Computed values

formula, symmetry, functional, electronic DOS in a window of about ±0.4 eV centered on the Fermi energy [states/eV per atom]
HfZr2N3, P-3m1, BLYP, 0.330